Computed values

bare Ru(0001) surface, reaction Rh(acac)3 → C15H20O6Rh* + H* (by C-H scission; Rh(acac)3 = tris(acetylacetonato)rhodium), surface cell area 1.57 nm² | optB88-vdW//r2SCAN+rVV10 (remark: not checked against measurements) | annealed-surface reaction energy, separated reactants to adsorbed products -3.27 eV
bare TiN(100) surface, reaction Co(CO)3(NO) → O* + C3CoNO3* at a full inhibitor layer of aniline (bound by aniline → C6H6N* + ½ H2; 4.5 per nm²), less one molecule per cell,, surface cell area 1.78 nm² | r2SCAN+rVV10 (remark: not checked against measurements) | reaction energy from the separated reactants to the adsorbed products -2.00 eV